- Ti2TaCN2 (Imm2): HSE03 density of electronic states g(E) within roughly 0.2 eV on either side of the Fermi level 0.289 states/eV per atom
- Y2Zn2Al4SiGe (Amm2, no. 38): PBEsol+SOC density of electronic states g(E) within roughly 0.2 eV on either side of the Fermi level 0.478 states/eV per atom
- Zr2S (P6_3/mmc, no. 194): r2SCAN+rVV10 density of electronic states g(E) within roughly 0.2 eV on either side of the Fermi level 0.384 states/eV per atom
- rutile ruthenia, +3% biaxial strain in the (110) plane: r2SCAN-L density of electronic states g(E) within roughly 0.2 eV on either side of the Fermi level 0.584 states/eV per atom
- h-TiAl2, -2% biaxial strain in the (100) plane: HSE03 density of electronic states g(E) within roughly 0.2 eV on either side of the Fermi level 0.317 states/eV per atom, energy relative to the unstrained structure 9.913 meV per atom, ⟨σ_∥⟩ (tension positive) -5.282 GPa
- Cu3In2 (C2/m): SCAN+rVV10 density of electronic states g(E) within roughly 0.2 eV on either side of the Fermi level 0.279 states/eV per atom
- Mn3Ru (Pm-3m, no. 221): PBEsol (remark: doubtful) density of electronic states g(E) within roughly 0.2 eV on either side of the Fermi level 1.536 states/eV per atom, ⟨v_F⟩ 3.410 10⁵ m/s, polycrystalline shear modulus in the Voigt-Reuss-Hill approximation 162.2 GPa, VRH Young's modulus 415.0 GPa, C11 464.5 GPa, C12 238.5 GPa
- Y2PtAg (Fm-3m, no. 225): PBEsol density of electronic states g(E) within roughly 0.2 eV on either side of the Fermi level 0.668 states/eV per atom, ⟨v_F⟩ 5.195 10⁵ m/s, polycrystalline shear modulus in the Voigt-Reuss-Hill approximation 33.40 GPa, VRH Young's modulus 90.09 GPa, C11 138.6 GPa, C12 79.50 GPa
- W5Ag (Cmmm, no. 65), -2% biaxial strain in the (001) plane: r2SCAN+D3(BJ)+SOC density of electronic states g(E) within roughly 0.2 eV on either side of the Fermi level 0.596 states/eV per atom, energy relative to the unstrained structure 20.24 meV per atom, ⟨σ_∥⟩ (tension positive) -10.85 GPa
- LuRuIn5 (P4/mmm, no. 123), on the lattice of LaRuIn5: LDA+SOC density of electronic states g(E) within roughly 0.2 eV on either side of the Fermi level 0.464 states/eV per atom
- Au2AgCu2Sn (P-4m2): PBEsol density of electronic states g(E) within roughly 0.2 eV on either side of the Fermi level 0.369 states/eV per atom, C11 96.88 GPa, C12 101.9 GPa, C13 98.63 GPa, C33 157.5 GPa, C44 24.48 GPa
- Li3Te (Pm-3m): HISS+SOC density of electronic states g(E) within roughly 0.2 eV on either side of the Fermi level 0.139 states/eV per atom